Calculated properties

Compound, Symmetry, System, Method, Minimum Zn–O interatomic distance in charge state +1 [Å], "off-center distance of the Zn dopant, charge state +1 [Å]", Minimum Zn–O interatomic distance in charge state 0 [Å], "off-center distance of the Zn dopant, charge state 0 [Å]", Minimum Zn–O interatomic distance in charge state -1 [Å], "off-center distance of the Zn dopant, charge state -1 [Å]"
β-gallium sesquioxide, C2/m, "gallium-site zinc (ZnGa), on the 4i site with 4 O neighbours at a mean 1.85 Å", HSE, 1.86, 0.18, 1.89, 0.11, 1.92, 0.01